formula & system & theory & remark & result \\
\hline
gas-phase abstraction Ru(chd)(CO)3 + F → Ru(cyclo[CH2CHCHCHCHCH])(CO)3 + HF & chd: 1,3-cyclohexadiene & collision theory for hard spheres 5 Å across & not checked against measurements; no saddle was found, and the real rate may be far lower & log10 of an upper bound on the rate constant in cm³ molecule⁻¹ s⁻¹ (100 °C, high-pressure limit) -9.3; log10 of an upper bound on the rate constant in cm³ molecule⁻¹ s⁻¹ (200 °C, high-pressure limit) -9.2; log10 of an upper bound on the rate constant in cm³ molecule⁻¹ s⁻¹ (300 °C, high-pressure limit) -9.2; log10 of an upper bound on the rate constant in cm³ molecule⁻¹ s⁻¹ (400 °C, high-pressure limit) -9.2 \\
Si$_{0.5}$Ge$_{0.5}$(100) surface with OH on the dimer Si and H on the dimer Ge, in a zigzag pattern along each row & band of the bend of GeH bonded to three Si (2 modes per cell) at the reacting site before the step O-H* + SiMe3(NMe2) → O-SiMe3* + HNMe2, 1.2 nm² surface cell & r²SCAN+rVV10 & one random arrangement of the alloy & harmonic wavenumber (intensity-weighted mean) 563 cm-1; harmonic wavenumber with D in place of H 403 cm-1 \\